Computed values

RPBE on rescaled r2SCAN geometries run on Re in P63/mmc, #194, freestanding 2.23-nm-thick (0001)-oriented thin film, thickness of 10 atomic planes (remark: this method missed its lab check on elements' work functions) finished: electron work function = 4.75 eV
RPBE//r2SCAN+rVV10 run on initially bare Ir(100), after adsorbing 3.4 N per nm², 1.18 nm² cell (remark: a rebuilt layer, which a real surface needn't reach; r2SCAN+rVV10 missed its lab check on level shifts) finished: E_vac − EF = 5.29 eV, work function change upon surface modification = -0.11 eV
RPBE on rescaled r2SCAN geometries run on HfN in Fm-3m, #225, free-standing [100] nanowire (d = 0.62 nm), 12 atoms per unit cell, composition Hf6N6 (remark: this method missed its lab check on elements' work functions) finished: electron work function = 2.70 eV
r2SCAN run on AuAl2 in Fm-3m, #225, free-standing [110] nanowire (d = 1.07 nm), 21 atoms per unit cell, composition Al14Au7 (remark: this method missed its lab check on elements' work functions; partly reconstructed from the ideal cut) finished: electron work function = 4.25 eV
r2SCAN run on Pt2Al3 in P-3m1, free-standing 1.06 nm thick (01-12) film, 15 atomic layers (remark: this method missed its lab check on elements' work functions) finished: electron work function = 4.71 eV
rev-vdW-DF2//r2SCAN+rVV10 run on tungsten (110) surface, bare before adsorption, with 10.6 × 10¹⁴ I atoms/cm² adsorbed, 0.85 nm^2 surface supercell (remark: a rebuilt layer, which a real surface needn't reach; r2SCAN+rVV10 missed its lab check on level shifts) finished: E_vac − EF = 5.37 eV, work function change upon surface modification = 0.37 eV
PBEsol on rescaled r2SCAN geometries run on MoP in P-6m2, free-standing 3.02 nm thick (0001) film, 19 atomic layers, both faces Mo-terminated, with 5.5 F atoms/nm² adsorbed in an ordered layer on the top face (remark: this method missed its lab check on elements' work functions) finished: average work function of the top and bottom surfaces = 4.44 eV
rev-vdW-DF2 run on adlayer of NiCp on Al-terminated Ni2Al3(10-11), cell cross-section 1.93 nm^2 finished: Φ at 3.6 adsorbates per nm² = 3.79 eV, average net Bader charge on each adsorbate at 3.6 nm^-2 = -1.64 e, Φ at 4.7 adsorbates per nm² = 4.11 eV, average net Bader charge on each adsorbate at 4.7 nm^-2 = -1.55 e
r2SCAN run on TiSi2 in Cmcm, #63, freestanding 4.28-nm-thick (010)-oriented thin film, 31 atomic planes, both surfaces ending in Si 1.99 Å above the adjacent Ti plane as cut (remark: this method missed its lab check on elements' work functions) finished: electron work function = 5.22 eV
r2SCAN run on Pd2Al3 in P-3m1, free-standing 0.42 nm thick (11-20) film, 2 atomic layers (remark: this method missed its lab check on elements' work functions) finished: electron work function = 4.71 eV
RPBE//r2SCAN+rVV10 run on rhodium (100) surface, bare before adsorption, with 0.9 × 10¹⁴ I atoms/cm² adsorbed, 1.15 nm^2 surface supercell (remark: r2SCAN+rVV10 missed its lab check on level shifts) finished: E_vac − EF = 4.65 eV, work function change upon surface modification = -0.27 eV
r2SCAN+rVV10 run on silver (111) surface, bare before adsorption, with 4.6 × 10¹⁴ N atoms/cm² adsorbed, 0.86 nm^2 surface supercell (remark: a rebuilt layer, which a real surface needn't reach; this method missed its lab check on level shifts) finished: E_vac − EF = 4.79 eV, work function change upon surface modification = 0.29 eV
r2SCAN+rVV10 run on clean TiN(100) surface after uptake of 11.2 S atoms/nm², 0.71 nm^2 surface supercell (remark: a rebuilt layer, which a real surface needn't reach) finished: E_vac − EF = 6.19 eV, work function change upon surface modification = 3.39 eV
RPBE on rescaled r2SCAN geometries run on Os2Al3 in I4/mmm, #139, freestanding 1.27-nm-thick (101)-oriented thin film, 21-layer slab, Al-terminated on both sides, outermost Al–Al interlayer spacing 0.59 Å before relaxation (remark: this method missed its lab check on elements' work functions) finished: electron work function = 3.85 eV